Simulation summary

At the r2SCAN+rVV10 level, Rb3SbS3 (P213) shows a mean Bader charge (Rb) of 0.81 e, a mean Bader charge (Sb) of 1.03 e and a mean Bader charge (S) of -1.15 e.

According to r2SCAN meta-GGA, La3CuN (Pnma, #62) has a mean Bader charge (La) of 1.20 e, a mean Bader charge (Cu) of -1.78 e and a mean Bader charge (N) of -1.82 e.

At the r2SCAN meta-GGA level, Sc2Mg3Ni2 (Cmmm, #65) shows a mean Bader charge (Sc) of 1.45 e, a mean Bader charge (Mg) of 0.24 e and a mean Bader charge (Ni) of -1.80 e.

According to r2SCAN meta-GGA, InGa (C2/m, #12) has a mean Bader charge (In) of 0.14 e and a mean Bader charge (Ga) of -0.14 e.

At the r2SCAN meta-GGA level, Sr2Pd4Sn3Sb (P-4m2) shows a mean Bader charge (Sr) of 1.44 e, a mean Bader charge (Pd) of -0.83 e, a mean Bader charge (Sn) of 0.19 e and a mean Bader charge (Sb) of -0.13 e.

According to r2SCAN meta-GGA, half-Heusler MnCoSb has a mean Bader charge (Mn) of 0.72 e, a mean Bader charge (Co) of -0.55 e and a mean Bader charge (Sb) of -0.18 e.

At the r2SCAN meta-GGA level, MgAg4Al3 (C2/m, #12) shows a mean Bader charge (Mg) of 1.59 e, a mean Bader charge (Ag) of -1.10 e and a mean Bader charge (Al) of 0.94 e.

At the r2SCAN meta-GGA level, AuIn (Pnma) shows a mean Bader charge (Au) of -0.75 e and a mean Bader charge (In) of 0.75 e.